Within r2SCAN with spin–orbit coupling, valence-band holes in MgInGaF6 (space group No. 149) is found to have a Seebeck coefficient at 300 K (doping 1e+18 per cm³) of 616 μV/K, a Seebeck coefficient at 300 K (doping 1e+19 per cm³) of 418 μV/K, a Seebeck coefficient at 300 K (doping 1e+20 per cm³) of 228 μV/K and a Seebeck coefficient at 300 K (doping 1e+21 per cm³) of 84 μV/K.
α-nickel pyrophosphate (calculated at 300 K) was studied in r2SCAN+U, where its median free path (heat carriers) equals 42 nm, its median speed (heat carriers) equals 3.5 km/s and its median lifetime (heat carriers) equals 9.6 ps.
Within r2SCAN+U+rVV10, V3As2O9 (space group No. 100) (calculated at 300 K) is found to have a lattice thermal conductivity (a) of 8.9 W/(m K), a lattice thermal conductivity (b) of 8.9 W/(m K) and a lattice thermal conductivity (c) of 3.8 W/(m K).
Mg2NbN3 (space group No. 15) was studied in r2SCAN, where its mean phonon frequency (Mg) equals 317 cm-1, its mean phonon frequency (Nb) equals 252 cm-1 and its mean phonon frequency (N) equals 527 cm-1.
PtF4 (space group Fdd2) (at 300 K) was studied in r2SCAN, where its lattice thermal conductivity equals 3.9 W/(m K), its isotopically pure lattice thermal conductivity equals 3.9 W/(m K), its lattice thermal conductivity in 100 nm grains equals 2.7 W/(m K), its lattice thermal diffusivity equals 1.5 mm²/s, its isochoric heat capacity equals 2.60 MJ/(m³ K) and its heat capacity weighted anharmonic linewidth percent of frequency equals 2.4.
N-type carriers in cesium platinide (Cs2Pt) (space group No. 194) was studied in r2SCAN with spin–orbit coupling, where its highest power factor over relaxation time (300 K) equals 47 ×10¹⁰ W/(m K² s), its highest power factor over relaxation time (600 K) equals 86 ×10¹⁰ W/(m K² s) and its highest power factor over relaxation time (900 K) equals 110 ×10¹⁰ W/(m K² s).
defect chalcopyrite mercury gallium telluride was studied in r2SCAN+rVV10 and r2SCAN, where its strongest Raman line equals 104 cm-1, its strongest Raman line percent of area equals 62, its strongest Raman line efficiency equals 15000 ×10⁻⁹ per cm per sr, its total Raman efficiency equals 23000 ×10⁻⁹ per cm per sr and its mean electronic permittivity equals 10.01.
Within r2SCAN+rVV10, Mg3HgSe4 (space group P-43m) (at 300 K) is found to have a median free path (heat carriers) of 16 nm, a median speed (heat carriers) of 1.8 km/s and a median lifetime (heat carriers) of 9.4 ps.
Within r2SCAN+rVV10 and r2SCAN, magnesium selenide (MgSe) (space group No. 160) is found to have a largest longitudinal e of 0.40 C/m², a largest longitudinal d of 8.7 pC/N, a largest shear d of 12.7 pC/N, a size of hydrostatic d of 0.4 pC/N, a largest longitudinal g of 133 mV m/N and a largest thickness coupling k2 of 3.2 %.
Within r2SCAN+rVV10, ordered Ba0.5Sr0.5As2 (space group No. 6) is found to have a volume of 27.1 Å³/atom.
Within HSE06 with spin–orbit coupling, n-type carriers in beryllium selenide (BeSe) (space group No. 136) is found to have a Seebeck coefficient at 600 K (doping 1e+18 per cm³) of -538 μV/K, a Seebeck coefficient at 600 K (doping 1e+19 per cm³) of -341 μV/K, a Seebeck coefficient at 600 K (doping 1e+20 per cm³) of -158 μV/K and a Seebeck coefficient at 600 K (doping 1e+21 per cm³) of -61 μV/K.
Within r2SCAN, La2Hf2O5Se2 (space group No. 139) (calculated at 300 K) is found to have a frequency below which heat is carried in 100 nm grains (50%) of 83 cm-1 and a frequency below which heat is carried in 100 nm grains (90%) of 301 cm-1.
Within r2SCAN with spin–orbit coupling, n-type carriers in Bi2MgO4 (space group No. 12) is found to have a highest power factor over relaxation time (300 K) of 3.9 ×10¹⁰ W/(m K² s), a highest power factor over relaxation time (600 K) of 12 ×10¹⁰ W/(m K² s) and a highest power factor over relaxation time (900 K) of 26 ×10¹⁰ W/(m K² s).
Within r2SCAN, gamma-lithium beryllium silicate is found to have a largest Pockels coefficient of 0.14 pm/V, a largest n3r of 0.59 pm/V and a largest n3r over the permittivity along the field of 0.11 pm/V.
Within r2SCAN, Ca2MoO5 (space group No. 5) is found to have a percent change of axes for 1 percent of volume (a) of 0.35, a percent change of axes for 1 percent of volume (b) of 0.49 and a percent change of axes for 1 percent of volume (c) of 0.18.
Within r2SCAN, BaLa2WO7 (space group No. 14) (calculated at 300 K) is found to have a lattice thermal conductivity within one 100 nm grain (a) of 1.6 W/(m K), a lattice thermal conductivity within one 100 nm grain (b) of 1.8 W/(m K) and a lattice thermal conductivity within one 100 nm grain (c) of 1.8 W/(m K).
Within r2SCAN, K3NaMo2O8 (space group No. 15) is found to have a mean on site force constant (K) of 38 N/m, a mean on site force constant (Na) of 51 N/m, a mean on site force constant (Mo) of 993 N/m and a mean on site force constant (O) of 246 N/m.
N-type carriers in Ba2Ca2BiSbS (space group No. 107) was studied in r2SCAN with spin–orbit coupling (remark: The undoped crystal's own electrons and holes change the coefficient by 10 μV/K or more up to 10¹⁸ per cm³ at 600 K and up to 10¹⁹ at 900 K, and the second set's often at heavier doping and lower temperature too. Those values hang on the gap, and on giving electrons and holes the same relaxation time. r2SCAN usually makes a gap too narrow. HSE06 gives these bands a gap of 0.56 eV), where its Seebeck coefficient at 300 K (doping 1e+18 per cm³) equals -339 μV/K, its Seebeck coefficient at 300 K (doping 1e+19 per cm³) equals -159 μV/K and its Seebeck coefficient at 300 K (doping 1e+20 per cm³) equals -52 μV/K.
CuZnSi2O6 (space group No. 15) was studied in r2SCAN (remark: has imaginary modes; without LO-TO splitting), where its highest zone-center phonon equals 1070 cm-1.
Ba3HfV2O9 (space group No. 5) (calculated at 600 K) was studied in r2SCAN+U, where its lattice thermal conductivity (a) equals 2.7 W/(m K), its lattice thermal conductivity (b) equals 2.8 W/(m K) and its lattice thermal conductivity (c) equals 2.8 W/(m K).
Within r2SCAN, Ca2Zr7O16 (space group No. 148) (calculated at 300 K) is found to have a median free path (heat carriers) of 31 nm, a median speed (heat carriers) of 4.0 km/s and a median lifetime (heat carriers) of 5.8 ps.
Within r2SCAN, YSc3O6 (space group No. 206) is found to have a rms displacement along one axis at 0 K (Y) of 0.035 Å, a rms displacement along one axis at 0 K (Sc) of 0.040 Å and a rms displacement along one axis at 0 K (O) of 0.054 Å.
Nd3UO6Cl3 (space group No. 176) (calculated at 300 K) was studied in r2SCAN, where its lattice thermal conductivity (a) equals 1.1 W/(m K), its lattice thermal conductivity (b) equals 1.1 W/(m K) and its lattice thermal conductivity (c) equals 2.5 W/(m K).
N-type carriers in lead bromochloride (PbBrCl) (space group No. 62) was studied in r2SCAN with spin–orbit coupling, where its Seebeck coefficient at 600 K (doping 1e+18 per cm³) equals -740 μV/K, its Seebeck coefficient at 600 K (doping 1e+19 per cm³) equals -541 μV/K, its Seebeck coefficient at 600 K (doping 1e+20 per cm³) equals -344 μV/K and its Seebeck coefficient at 600 K (doping 1e+21 per cm³) equals -158 μV/K.